Simulation summary

Crystal, Space group, System, Functional, Remark, Result
ZrAg4(1 1 0), #87, 18.5 Å thick, LDA, -, mean density of states in a window of roughly ±0.2 eV centred on E_F 0.387 states/eV per atom
Sr3Cu2Ga7(1 0 0), #12, 9.1 Å thick, optB88-vdW, -, mean density of states in a window of roughly ±0.2 eV centred on E_F 0.446 states/eV per atom
BaInTeO6, P312, "(11-20) surface, 8.2 Å film", LDA, -, mean density of states in a window of roughly ±0.2 eV centred on E_F 1.077 states/eV per atom
Mn3Sn2(10-11), #166, 4.5 Å thick, PBEsol, not the ground state; doubtful, mean density of states in a window of roughly ±0.2 eV centred on E_F 1.005 states/eV per atom
Y2Zn2Al, -, "(100) film, ca. 10 Å thick, in the ordered crystal's own setting, outermost Y sites occupied by La", r2SCAN, -, mean density of states in a window of roughly ±0.2 eV centred on E_F 0.967 states/eV per atom
CoNi4Cu, #123, -, PBEsol, -, mean density of states in a window of roughly ±0.2 eV centred on E_F 1.238 states/eV per atom; spin polarisation near the Fermi level -64.80 %; G_Hill 100.6 GPa; VRH-averaged elastic modulus E 262.0 GPa; C11 391.9 GPa; C12 93.04 GPa
Y3PSe2, -, "(10-10) film, parent-cubic {211} orientation, with a thickness of about 14 Å", HSE06, -, mean density of states in a window of roughly ±0.2 eV centred on E_F 0.314 states/eV per atom
Ag4Cu, -, "(001) film, about 11 Å thick ({103} on the underlying tetragonal axes), with Pd for the outermost Ag", LDA, -, mean density of states in a window of roughly ±0.2 eV centred on E_F 0.337 states/eV per atom
ScHfNi(0 0 1), #62, 3.8 Å thick, mBEEF, -, mean density of states in a window of roughly ±0.2 eV centred on E_F 1.352 states/eV per atom
Ba2SrCa(1 1 0), #216, 13.3 Å thick, HSE06, doubtful, mean density of states in a window of roughly ±0.2 eV centred on E_F 1.218 states/eV per atom
ScNiAl4, P21/m, "(110) surface, 3.8 Å film", r²SCAN+rVV10, doubtful, mean density of states in a window of roughly ±0.2 eV centred on E_F 0.627 states/eV per atom
HfNb2MoC4(0 1 0), #12, 6.3 Å thick, HSE12s, -, mean density of states in a window of roughly ±0.2 eV centred on E_F 0.304 states/eV per atom
Fe5As(0 1 0), #65, 17.8 Å thick, PBEsol, -, mean density of states in a window of roughly ±0.2 eV centred on E_F 0.920 states/eV per atom; spin polarisation near the Fermi level -5.74 %; largest single-site spin moment (m_max) 2.625 μ_B
Mg4Pt2Ga3, #12, -, LDA, -, mean density of states in a window of roughly ±0.2 eV centred on E_F 0.256 states/eV per atom
Zr4CN3(1 1 0), #123, 6.9 Å thick, HSEsol, doubtful, mean density of states in a window of roughly ±0.2 eV centred on E_F 0.182 states/eV per atom
RhPt5, #65, -, HSE06, -, mean density of states in a window of roughly ±0.2 eV centred on E_F 1.351 states/eV per atom
MgLaIrGe2, I-4m2, "(100) surface, 6.2 Å film", BEEF-vdW, -, mean density of states in a window of roughly ±0.2 eV centred on E_F 0.752 states/eV per atom
Y3Sc2(11-20), #166, 6.8 Å thick, rMS-RPBEl, -, mean density of states in a window of roughly ±0.2 eV centred on E_F 2.150 states/eV per atom
MoRu2Ni2(1 1 0), #107, 3.7 Å thick, r2SCAN, -, mean density of states in a window of roughly ±0.2 eV centred on E_F 1.354 states/eV per atom
Heusler TiPd2Al, Fm-3m, "(110) surface, 19.7 Å film", r2SCAN, -, mean density of states in a window of roughly ±0.2 eV centred on E_F 0.696 states/eV per atom
Pt4GaSn(1 0 1), #123, 6.8 Å thick, HSE06, doubtful, mean density of states in a window of roughly ±0.2 eV centred on E_F 0.285 states/eV per atom
Ag5Se2S(1 0 0), #44, 10.9 Å thick, PBEsol, -, mean density of states in a window of roughly ±0.2 eV centred on E_F 0.508 states/eV per atom
Pd2Zn5, -, "(100) film, ~13 Å thick, outermost Zn replaced by Hg", GAM, -, mean density of states in a window of roughly ±0.2 eV centred on E_F 0.351 states/eV per atom
BaGa2Si2, #63, -, HSE06, -, mean density of states in a window of roughly ±0.2 eV centred on E_F 0.108 states/eV per atom